DFT results

- the reaction RhCl* → Rh* + Cl* on Al/Rh-terminated RhAl(110): RPBE//rev-vdW-DF2 forward barrier E_a,fwd, referenced to the adsorbed reactant 0.12 eV
- cleavage of free GaCl2(NH2)⁺ into GaCl(NH2) and Cl with the charge retained on the Cl fragment: ωB97M-V//ωB97X-D3(BJ) (remark: not checked against measurements) dissociation energy at 0 K 7.52 eV
- tetragonal ZrNi2Si2 [I4/mmm, no. 139]: DFT (r2SCAN) (remark: not checked against measurements) a-axis ρ₀λ figure of merit in the constant-mean-free-path approximation 11.7 ×10⁻¹⁶ Ω m², (ρ₀λ)_c, constant mean free path 7.21 ×10⁻¹⁶ Ω m², direction-averaged ρ₀λ product (constant mean free path approximation) 9.69 ×10⁻¹⁶ Ω m²
- Mg-doped layered hexagonal ZnO (33.3% of cation sites, layers held flat), 0% biaxial strain relative to the wurtzite phase's (0001) plane, one Zn32Mg16O48 SQS cell: HSE06 on r2SCAN+rVV10 geometries (remark: not checked against measurements) film energy relative to the wurtzite-type film 237.1 meV per formula unit
- wurtzite aluminium nitride [P63mc, no. 186], boron at an interstitial site, charge state +1, free-carrier scattering neglected, defect concentration 1 × 10²⁰ cm⁻³, directionally averaged: PBEsol (partly with r2SCAN force constants) + T-matrix and Boltzmann transport (remark: the same calculation in r2SCAN missed its lab check on dopants that give free carriers; the defect's scattering is probably a little low) κ_lat at 300 K with defect-induced IFC changes alone (defect mass set to zero) 153 W m-1 K-1
- tetragonal ordered Ge0.25Si0.75 [P-4m2, no. 115], arsenic on the silicon site, ordered alloy, 2g site coordinated by 2 Si and 2 Ge, mean distance 2.38 Å: hybrid DFT (HSE06) (remark: a less sure level; may be too deep; this method missed its lab check) (+/0) charge transition level above the VBM 0.84 eV, (+/0) charge transition level below the CBM 0.09 eV
- vacant O site near the interface of SiO2 on 4H-SiC (0001) and (000-1), 5.0 Å into a-SiO2 from interface 1, SiO2/4H-SiC(0001) (Si face), 2 Si neighbors: DFT (r2SCAN) (remark: one site in one model; one charge is only metastable; the same calculation in HSE06 missed its lab check) (+2/0) charge transition level above the VBM of 4H-SiC -0.46 eV, (+1/0) charge transition level above the VBM of 4H-SiC -0.94 eV
- polar Pca2₁ phase of Hf0.5Zr0.5O2 with 12.5 cat.% Al and F on 6.25% of anion sites, mechanically free, single Hf14Zr14Al4O60F4 SQS, monodomain, long axis as 1, polarization as 3, sign of P taken from the fluorite reference: hybrid DFT (HSE06) (remark: not checked against measurements; a more distorted form of the stress-free polar phase is lower; uncertain, as one strain is very soft) piezoelectric charge coefficient (d33) -4.7 pm/V, piezoelectric charge coefficient (d31) -15.8 pm/V, piezoelectric charge coefficient (d32) 0.5 pm/V, piezoelectric charge coefficient (d15) -25.6 pm/V, piezoelectric charge coefficient (d24) 5.4 pm/V